compound; space group; system; functional; remark; result; experimental value
CuAsSe; P3̄m1; -; r²SCAN+D3(BJ); -; density of states N(E) averaged over approximately E_F ± 0.2 eV 0.277 states/eV per atom; -
Ag₂GaBO₄; I4̄; -; r2SCAN; -; "cell length a 4.894 angstrom; c-axis length 7.507 angstrom; mass density 6.654 g/cm3; mean NN distance 1.758 angstrom; mean bond length at the Ag site for 4-fold coordination 2.395 angstrom"; -
W₃Mo₅; P4/mmm; -; AM05+SOC; doubtful; density of states N(E) averaged over approximately E_F ± 0.2 eV 0.503 states/eV per atom; -
AgInSe₂O₈; C2/m; -; MACE-MPA-0 (machine-learned potential); without LO-TO splitting; maximum zone-center phonon frequency (no LO-TO splitting) 825 cm-1; -
TaO; Fm-3m; -; HSE06; -; "density of states N(E) averaged over approximately E_F ± 0.2 eV 0.507 states/eV per atom; average band velocity magnitude at E_F 9.743 10⁵ m/s"; -
Sc₂ZrAg₃; P4/mmm; -; HSEsol; -; computed band gap E_g 0.00 eV; -
AlP; P42/mnm; on the lattice of AlAs; sX-LDA; -; computed band gap E_g 1.99 eV; unstrained AlP (sphalerite, F-43m): band gap 2.5 eV (298 K)
Al₄Te₂SeS; R3m; -; HSE06+D3; without LO-TO splitting; maximum zone-center phonon frequency (no LO-TO splitting) 457 cm-1; -
CaAuF₅; P1̄; +1% (001) biaxial strain; DD-RSH-CAM; -; computed band gap E_g 8.85 eV; -
PdNi₂Ge₄; R3̄m; +3% (0001) biaxial strain; r2SCAN; -; lattice strain Δd/d_0 of the (0001) planes -1.687 %; -
Ag₂SiSe₃; P2₁/c; under uniaxial strain of -1.2% in the [010] direction; PBEsol; without LO-TO splitting; maximum zone-center phonon frequency (no LO-TO splitting) 446 cm-1; -
LiSrP; P6̄m2; -; RPA@r²SCAN; -; formation energy from the elements -1.06 eV/atom; -